compound, space group, theory, result, expt.
Mn8O13F3, Pm, r2SCAN+U shifted to the HSE06 gap, n(0) 3.17; optical permittivity ε_opt 10.1; refractive index n (λ = 589 nm) 2.40; birefringence in the long-wavelength limit 0.838; Δn at 589 nm 1.059; direct absorption onset at α = 1 μm⁻¹ 0.85 eV, -
orthorhombic Li1 O4 Pb1 Tl1, Imma, r2SCAN shifted to the HSE06 gap, n(0) 2.11; optical permittivity ε_opt 4.43; refractive index n (λ = 589 nm) 2.21; birefringence in the long-wavelength limit 0.024; Δn at 589 nm 0.023; direct absorption onset at α = 1 μm⁻¹ 3.00 eV, -
orthorhombic Ba1 Mn1 S3 Sr1, Pnma, r2SCAN+rVV10 shifted to the HSE06 gap, n(0) 2.23; optical permittivity ε_opt 4.98; refractive index n (λ = 589 nm) 2.34; birefringence in the long-wavelength limit 0.017; Δn at 589 nm 0.027; Abbe number (νd) 14, -
triclinic C7H14Cl2N6OS2, P-1, r2SCAN+rVV10 shifted to the HSE06 gap, n(0) 1.79; optical permittivity ε_opt 3.22; refractive index n (λ = 589 nm) 1.84; birefringence in the long-wavelength limit 0.244; Δn at 589 nm 0.284; Abbe number (νd) 23, -
cubic Br6 Cs2 K1 Pu1, Fm-3m, r2SCAN+rVV10 shifted to the HSE06 gap, n(0) 1.63; optical permittivity ε_opt 2.65; refractive index n (λ = 589 nm) 1.65; Abbe number (νd) 46; direct absorption onset at α = 1 μm⁻¹ 3.89 eV; calculated onset–gap separation (E_onset − E_gap) 0.35 eV, -
monoclinic CHLiO2, C2/c, r2SCAN+rVV10 shifted to the HSE06 gap, n(0) 1.47; optical permittivity ε_opt 2.15; refractive index n (λ = 589 nm) 1.48; birefringence in the long-wavelength limit 0.033; Δn at 589 nm 0.034; Abbe number (νd) 55, -
WSi2O6, C2/c, r2SCAN+U shifted to the HSE06 gap, n(0) 1.83; optical permittivity ε_opt 3.34; refractive index n (λ = 589 nm) 1.92; birefringence in the long-wavelength limit 0.024; Δn at 589 nm 0.074; direct absorption onset at α = 1 μm⁻¹ 1.85 eV, -
MnP2O7, P21, r2SCAN+U shifted to the HSE06 gap, n(0) 1.91; optical permittivity ε_opt 3.63; refractive index n (λ = 589 nm) 1.99; birefringence in the long-wavelength limit 0.117; Δn at 589 nm 0.156; Abbe number (νd) 13, -
LiSm2OsO6, P21/c, r2SCAN shifted to the HSE06 gap, n(0) 2.20; optical permittivity ε_opt 4.86; refractive index n (λ = 589 nm) 2.32; birefringence in the long-wavelength limit 0.094; Δn at 589 nm 0.148; direct absorption onset at α = 1 μm⁻¹ 2.69 eV, -
C14H9ClF2O2S, P-1, r2SCAN+rVV10 shifted to the HSE06 gap, n(0) 1.76; optical permittivity ε_opt 3.11; refractive index n (λ = 589 nm) 1.81; birefringence in the long-wavelength limit 0.272; Δn at 589 nm 0.309; Abbe number (νd) 23, -
RbMgH3, R-3m, r2SCAN shifted to the HSE06 gap, n(0) 1.74; optical permittivity ε_opt 3.01; refractive index n (λ = 589 nm) 1.78; birefringence in the long-wavelength limit 0.013; Δn at 589 nm 0.016; Abbe number (νd) 25, -
Ba2ZnSb2, Ibam, r2SCAN+rVV10 shifted to the HSE06 gap, n(0) 3.22; optical permittivity ε_opt 10.4; refractive index n (λ = 589 nm) 3.83; birefringence in the long-wavelength limit 0.242; Δn at 589 nm 0.354; direct absorption onset at α = 1 μm⁻¹ 1.10 eV, -
cotunnite HfO2, Pnma, r2SCAN shifted to the HSE06 gap, n(0) 2.22; optical permittivity ε_opt 4.94; refractive index n (λ = 589 nm) 2.26; birefringence in the long-wavelength limit 0.025; Δn at 589 nm 0.027; Abbe number (νd) 49, "HfO2 (phase not stated): refractive index = 1.95 (infrared), electronic permittivity = 4 (refractive index squared)"
trigonal H1 Si1, P-3m1, r2SCAN+rVV10 shifted to the HSE06 gap, n(0) 2.39; optical permittivity ε_opt 5.73; refractive index n (λ = 589 nm) 2.60; birefringence in the long-wavelength limit 0.606; Δn at 589 nm 0.810; Abbe number (νd) 8.4, -
Mg2MnO2(BO3), Pbam, r2SCAN+U shifted to the HSE06 gap, n(0) 1.83; optical permittivity ε_opt 3.33; refractive index n (λ = 589 nm) 1.87; birefringence in the long-wavelength limit 0.167; Δn at 589 nm 0.196; Abbe number (νd) 22, "refractive index = 1.86 (fredrikssonite, at 589 nm, middle principal value)"
monoclinic Fe1 O5 Ti2, C2/c, r2SCAN+U shifted to the HSE06 gap, n(0) 2.39; optical permittivity ε_opt 5.70; refractive index n (λ = 589 nm) 2.82; birefringence in the long-wavelength limit 0.061; Δn at 589 nm 0.385; direct absorption onset at α = 1 μm⁻¹ 2.04 eV, -
orthorhombic Ba2 Bi2 Ca1, Ibam, r2SCAN shifted to the HSE06 gap + SOC, n(0) 3.04; optical permittivity ε_opt 9.23; refractive index n (λ = 589 nm) 3.61; birefringence in the long-wavelength limit 0.144; Δn at 589 nm 0.781; direct absorption onset at α = 1 μm⁻¹ 0.91 eV, -
rhombohedral Cr1 Mg2 O8 V3, R-3, r2SCAN+U shifted to the HSE06 gap, n(0) 2.04; optical permittivity ε_opt 4.16; refractive index n (λ = 589 nm) 2.13; birefringence in the long-wavelength limit 0.082; Δn at 589 nm 0.145; Abbe number (νd) 11, -
orthorhombic O1 Se2 Y2, Pnma, r2SCAN shifted to the HSE06 gap, n(0) 2.45; optical permittivity ε_opt 6.03; refractive index n (λ = 589 nm) 2.61; birefringence in the long-wavelength limit 0.171; Δn at 589 nm 0.217; direct absorption onset at α = 1 μm⁻¹ 3.09 eV, -
monoclinic F4 K1 Rh1, P2_1/c, r2SCAN shifted to the HSE06 gap, n(0) 1.72; optical permittivity ε_opt 2.96; refractive index n (λ = 589 nm) 1.78; birefringence in the long-wavelength limit 0.094; Δn at 589 nm 0.146; Abbe number (νd) 15, -
orthorhombic Bi2 Ca1 O4, Imma, r2SCAN shifted to the HSE06 gap, n(0) 2.37; optical permittivity ε_opt 5.61; refractive index n (λ = 589 nm) 2.55; birefringence in the long-wavelength limit 0.069; Δn at 589 nm 0.120; direct absorption onset at α = 1 μm⁻¹ 2.82 eV, -
triclinic C14H11Cl3N4O2, P-1, r2SCAN+rVV10 shifted to the HSE06 gap, n(0) 1.80; optical permittivity ε_opt 3.23; refractive index n (λ = 589 nm) 1.84; birefringence in the long-wavelength limit 0.256; Δn at 589 nm 0.281; Abbe number (νd) 22, -
tetragonal O6 Sc2 Te1, P4_2/mnm, r2SCAN shifted to the HSE06 gap, n(0) 1.95; optical permittivity ε_opt 3.79; refractive index n (λ = 589 nm) 1.98; birefringence in the long-wavelength limit 0.099; Δn at 589 nm 0.103; Abbe number (νd) 41, -
brannerite-type MgV2O6, -, r2SCAN+rVV10 shifted to the HSE06 gap, n(0) 2.07; optical permittivity ε_opt 4.30; refractive index n (λ = 589 nm) 2.15; birefringence in the long-wavelength limit 0.197; Δn at 589 nm 0.226; Abbe number (νd) 21, -